| Crystal | Space group | System | Method | Result |
|---|---|---|---|---|
| W2MoGe3Si3 | I4mm | -2% biaxial strain in the (001) plane | DFT (PBEsol) | mean atomic volume 13.7 Å3/atom |
| Mn2CoPd | P4/mmm | - | r2SCAN meta-GGA | electronic DOS in a window of about ±0.2 eV centered on the Fermi energy 0.343 states/eV per atom; Fermi velocity averaged over the Fermi surface 5.458 10⁵ m/s; spin polarisation in the vicinity of the Fermi level 20.78 %; max. atomic spin moment ms 3.735 μ_B |